First-principles data

When copper germanium sulphide (Cu2GeS3) (Cmc21) is calculated with r²SCAN, the electron polaron coupling constant α is 0.124, the polaron binding energy for electrons is 4.8 meV, the electron polaron effective mass is 0.16 m_e and the averaged LO-phonon energy ELO is 39 meV.

When CoWB (Pnma) is calculated with r2SCAN with spin–orbit coupling (remark: The undoped crystal's own electrons and holes change the coefficient by 10 μV/K or more up to 10²¹ per cm³ at 300 K, up to 10²¹ at 600 K and up to 10²¹ at 900 K, and the second set's often at heavier doping and lower temperature too. Those values, of which some even have their sign reversed, hang on the overlap, and on giving electrons and holes the same relaxation time. r2SCAN can close a real gap. HSE06 gives these bands no gap), the Seebeck coefficient at zero doping and 300 K with 1/τ(E) ∝ DOS(E) is -2 μV K⁻¹, the Seebeck coefficient at zero doping and 600 K with 1/τ(E) ∝ DOS(E) is -8 μV K⁻¹ and the Seebeck coefficient at zero doping and 900 K with 1/τ(E) ∝ DOS(E) is -11 μV K⁻¹.